DFT results

With HSE03, we obtain for a Ga$_2$Al$_3$P$_5$(100) slab (C2) (thickness t = 8.6 Å) a computed lowest direct band-gap energy E$_{dir}$ of 1.334 eV. Calculations on a Hg$_5$SeTe$_4$(010) slab (Cm) (thickness t = 6.8 Å) with HSE06 yield a computed lowest direct band-gap energy E$_{dir}$ of 1.346 eV. Calculations on a BaAs$_3$(100) slab (P2$_1$/c) (thickness t = 12.9 Å) with LDA yield a computed lowest direct band-gap energy E$_{dir}$ of 1.114 eV. With HISS, we obtain for the (100) surface of indium tantalate (InTaO$_4$) (Cmmm) (thickness t = 16.9 Å) a computed lowest direct band-gap energy E$_{dir}$ of 2.554 eV.